Calculated properties

- an O vacancy near the interface of amorphous Al2O3 on ZnO(11-20), 3.8 Å into the ZnO from interface 1, total charge +2, reaction: H in the O vacancy + H on a nearby anion → the vacancy + H2: r²SCAN + harmonic transition-state theory (remark: one path at one site in one model; only H's modes are counted; no tunnelling; not checked against measurements) forward H/D kinetic isotope effect at 125 °C 3.1, forward H/D kinetic isotope effect at 400 °C 2.1, reverse-rate isotope ratio, H over D, at T = 125 °C 2.5, reverse-rate isotope ratio, H over D, at T = 400 °C 2.2